Computed values

Calculations on the aqueous cleavage of the Si-F bond of Si(OH)3-F by acid hydrolysis with H3O⁺ (3 further explicit waters, etchant at 1 mol/L, associative path) with ωB97M-V/SMD//B3LYP-D4 (remark: this method missed its lab check; probably too high, as the hydronium must stay beside the bond) yield an electronic energy of the pre-reaction complex with respect to the separated reactants of -43.1 kJ mol⁻¹, a ΔE_elec of TS1 (Si-O formation) vs. separated reactants of -17.3 kJ mol⁻¹, an electronic energy of the intermediate adduct with respect to the isolated reactants of -21.8 kJ mol⁻¹, a second-transition-state electronic energy ΔE measured from the isolated reactants (Si–F bond scission accompanied by 2 H transfers) of 40.5 kJ mol⁻¹ and a ΔEel(separated reactants → product complex) of -2.7 kJ mol⁻¹.
Calculations on the cleavage of the Si–Si bond in the Si cluster model Si(OH)₃-SiH₃ by HF in water (associative pathway, 3 additional explicit waters, etchant concentration 1 mol/L) with ωB97M-V/SMD//B3LYP-D4 (remark: this method missed its lab check) yield an electronic energy of the pre-reaction complex with respect to the separated reactants of -33.7 kJ mol⁻¹, an electronic energy of TS1 (Si–F bond formation and 2 H transfers) relative to the separated reactants of -5.9 kJ mol⁻¹, an electronic energy of the intermediate adduct with respect to the isolated reactants of -30.8 kJ mol⁻¹, an electronic energy of the second transition state relative to the separated reactants (Si-Si breaks and 3 H transfers) of 20.6 kJ/mol and a ΔEel(separated reactants → product complex) of -165.9 kJ mol⁻¹.
Calculations on strained SiO₂ etching by HF₂⁻(aq) (ring cluster SiF₂O(SiH₂O), Si-O bond broken at SiF₂-O) (associative pathway, 3 additional explicit waters, etchant concentration 1 mol/L) with ωB97M-V/SMD//B3LYP-D4 (remark: this method missed its lab check) yield an electronic energy of the pre-reaction complex with respect to the separated reactants of -24.4 kJ mol⁻¹, an electronic energy of the first intermediate (adduct) relative to the separated reactants of -87.4 kJ mol⁻¹, an electronic energy of the transition state involving 2 hydrogen transfers (TS2) referenced to the infinitely separated reactants of -82.9 kJ mol⁻¹, a ΔE_elec of INT2 (adduct) vs. separated reactants of -108.9 kJ mol⁻¹, an electronic energy of the third transition state relative to the separated reactants (Si-F forms, Si-O breaks and 4 H transfers) of -75.3 kJ/mol and a ΔEel(separated reactants → product complex) of -215.9 kJ mol⁻¹.
Calculations on the aqueous etching reaction in which HF acts with H₃PO₄ to split the Si–N bond of Si(NH₂)₃-N(SiH₃)₂ (a model cluster for Si3N4) (3 additional explicit water molecules, 1 M preassociated etchant, associative pathway) with ωB97M-V/SMD//B3LYP-D4 (remark: this method missed its lab check) yield an electronic energy of the pre-reaction complex with respect to the separated reactants of -73.9 kJ mol⁻¹, a ΔE_elec of TS1 (Si-F formation) vs. separated reactants of -75.1 kJ mol⁻¹, an electronic energy of the first intermediate (adduct) relative to the separated reactants of -126.5 kJ mol⁻¹, an electronic energy of the second saddle point (H transfer) relative to the separated-reactant asymptote of -124.2 kJ mol⁻¹, a ΔE_elec of INT2 (adduct) vs. separated reactants of -158.5 kJ mol⁻¹ and an electronic energy of the third transition state relative to the separated reactants (Si-O forms and 2 H transfers) of -123.6 kJ/mol.
With ωB97M-V/SMD//B3LYP-D4, we obtain for OH⁻-mediated Si–O bond scission in [SiF₃–OB(OH)₃]⁻ (borosilicate glass cluster model) in water (associative pathway, 3 additional explicit waters, etchant concentration 1 mol/L) (remark: this method missed its lab check; continuum solvation is poor at so high a charge) an electronic energy of the pre-reaction complex with respect to the separated reactants of -37.8 kJ mol⁻¹, an Eel(TS1) − Eel(separated reactants) for Si–O bond formation with H transfer of -32.0 kJ mol⁻¹, an electronic energy of the first intermediate (adduct) relative to the separated reactants of -133.9 kJ mol⁻¹, a second-transition-state electronic energy ΔE measured from the isolated reactants (Si–O bond making) of -89.1 kJ mol⁻¹, a ΔE_elec of INT2 (adduct) vs. separated reactants of -94.7 kJ mol⁻¹ and a ΔE(TS3) vs. separated reactants (2 H transfers) of -65.8 kJ mol⁻¹.
Calculations on Si–O bond hydrolysis of the low-k SiCOH model cluster Si(CH₃)(OH)₂-OSiH₃ in liquid water (associative pathway in pure water, 3 extra explicit H2O) with ωB97M-V/SMD//B3LYP-D4 (remark: this method missed its lab check) yield an electronic energy of the pre-reaction complex with respect to the separated reactants of -40.4 kJ mol⁻¹, an electronic energy of TS1 (Si–O bond formation and 2 H transfers) relative to the separated reactants of 46.9 kJ mol⁻¹, an electronic energy of the intermediate adduct with respect to the isolated reactants of 42.9 kJ mol⁻¹, an electronic energy ΔEel of the second TS (H transfer with rupture of the Si–O bond) referenced to the infinitely separated reactants of 47.7 kJ mol⁻¹ and a ΔEel(separated reactants → product complex) of -23.1 kJ mol⁻¹.
Calculations on the aqueous cleavage of the Ta-N bond of TaO(OH)2-NHTaO(OH)2 (a cluster model of the oxidised surface of a nitride of Ta) by HO2⁻ (keeping its O-O bond) (3 additional explicit water molecules, 1 M etchant, pathway in which the metal first binds the incoming group) with ωB97M-V/SMD//B3LYP-D4 (remark: this method missed its lab check; includes the metal's uptake of water; the metal may hold too few waters; forms with a further bridge, which can be much lower, were left out) yield an electronic energy of the pre-reaction complex with respect to the separated reactants of -249.4 kJ mol⁻¹, an Eel(TS1) − Eel(separated reactants) for Ta–O bond formation with H transfer of -198.1 kJ mol⁻¹, a ΔE_elec (separated reactants → INT, bond intact, new metal-bound group other than H2O) of -260.2 kJ mol⁻¹, an electronic energy of the second saddle point (Ta-N breaking) relative to the separated-reactant asymptote of -205.3 kJ mol⁻¹ and a ΔEel(separated reactants → product complex) of -268.8 kJ mol⁻¹.
Calculations on the aqueous cleavage of the Si-Ge bond of Si(OSiH3)3-GeH3 (a cluster model of SiGe under its native oxide) by F⁻ (associative pathway, 3 additional explicit waters, etchant concentration 1 mol/L) with ωB97M-V/SMD//B3LYP-D4 (remark: this method missed its lab check) yield an electronic energy of the pre-reaction complex with respect to the separated reactants of -31.8 kJ mol⁻¹, a ΔE_elec of TS1 (Si-F formation) vs. separated reactants of -40.3 kJ mol⁻¹, an electronic energy of the first intermediate (adduct) relative to the separated reactants of -60.0 kJ mol⁻¹, an electronic energy of the second saddle point (Si-Ge breaking) relative to the separated-reactant asymptote of -32.6 kJ mol⁻¹, an E_elec rel. to isolated reactants (2nd intermediate, bond broken, new group on centre) of -53.1 kJ mol⁻¹ and a relative electronic energy of TS3 (Si–O bond forming, separated reactants = 0) of -40.4 kJ mol⁻¹.
Calculations on the aqueous cleavage of the Si-N bond of Si(NHSiH3)2(OH)-NHSiH3 (a cluster model of silicon nitride) by water (helped by NH4⁺) (associative pathway, 3 additional explicit waters, etchant concentration 1 mol/L) with ωB97M-V/SMD//B3LYP-D4 (remark: this method missed its lab check) yield an electronic energy of the pre-reaction complex with respect to the separated reactants of -46.1 kJ mol⁻¹, an Eel(TS1) − Eel(separated reactants) for Si–O bond formation with H transfer of 24.1 kJ mol⁻¹, an electronic energy of the first intermediate (adduct) relative to the separated reactants of -43.6 kJ mol⁻¹, a ΔE_elec of INT2 (adduct) vs. separated reactants of -44.6 kJ mol⁻¹, an electronic energy of the second saddle point (Si-N breaking) relative to the separated-reactant asymptote of -40.0 kJ mol⁻¹ and a ΔEel(separated reactants → product complex) of -73.2 kJ mol⁻¹.
With ωB97M-V/SMD//B3LYP-D4, we obtain for the cleavage by aqueous HF₂⁻ of the Si–O bond in the PSG cluster model Si(OH)₃-OPO(OH)₂ (associative pathway, 3 additional explicit waters, etchant concentration 1 mol/L) (remark: this method missed its lab check) an electronic energy of the pre-reaction complex with respect to the separated reactants of -90.0 kJ mol⁻¹, an electronic energy of TS1 (Si–F bond formation and 2 H transfers) relative to the separated reactants of -67.8 kJ mol⁻¹, an electronic energy of the intermediate adduct with respect to the isolated reactants of -112.7 kJ mol⁻¹, an electronic energy of the second saddle point (Si-O breaking) relative to the separated-reactant asymptote of -89.9 kJ mol⁻¹ and a ΔEel(separated reactants → product complex) of -116.6 kJ mol⁻¹.
With ωB97M-V/SMD//B3LYP-D4, we obtain for the aqueous cleavage of the In-O bond of In(OH)2(H2O)-OIn(OH)2(H2O) (a cluster model of In2O3) by water (helped by NH3) (3 further explicit waters, etchant at 1 mol/L, hydrolysis) (remark: this method missed its lab check; includes the metal's uptake of water; the metal may hold too few waters; forms with a further bridge, which can be much lower, were left out) an electronic energy of the pre-reaction complex with respect to the separated reactants of -124.5 kJ mol⁻¹, a ZPE-uncorrected electronic energy of the In–O scission saddle point relative to the separated-reactant limit of -84.3 kJ mol⁻¹ and a ΔEel(separated reactants → product complex) of -95.8 kJ mol⁻¹.
With ωB97M-V/SMD//B3LYP-D4, we obtain for the Si(OH)₃-OSiH₃ + 2 HF reaction (aqueous, Si-O cleavage, SiO₂ cluster model) (3 additional explicit water molecules, 1 M preassociated etchant, associative pathway) (remark: this method missed its lab check) an electronic energy of the pre-reaction complex with respect to the separated reactants of -42.0 kJ mol⁻¹, an Eel(TS1) − Eel(separated reactants) for Si–F bond formation with H transfer of -17.3 kJ mol⁻¹, an electronic energy of the first intermediate (adduct) relative to the separated reactants of -34.9 kJ mol⁻¹, an electronic energy of the transition state involving 3 hydrogen transfers (TS2) referenced to the infinitely separated reactants of -24.6 kJ mol⁻¹, a ΔE_elec of INT2 (adduct) vs. separated reactants of -34.0 kJ mol⁻¹ and a relative electronic energy of TS3 (Si-O scission, separated reactants set to zero) of -28.9 kJ mol⁻¹.